formula	system	functional	remark	ΔEB(Ga 1s, initial state) with respect to the pristine-film Ga average [eV]	initial-state Ga 1s core-level binding energy shift relative to the same atom in the defect-free structure [eV]
indium gallium oxide (amorphous, 1 In per 2 Ga)	Ga atom (bonded to 5 O; 3.81 Å from the defect) at interstitial H (charge -1; as a hydroxyl; nearest metals Ga at 2.4 Å, Ga at 2.6 Å, In at 2.7 Å, Ga at 2.9 Å and In at 2.9 Å)	r2SCAN	not checked against measurements; a learned potential made the glass; metals trap two of the electrons, and in HSE06 such forms are almost never as stable as charge +1; includes a lasting rearrangement of the glass; without the cell's charged background, about 0.2 eV higher per unit of positive charge; with the core hole its sign may differ	-0.14	0.13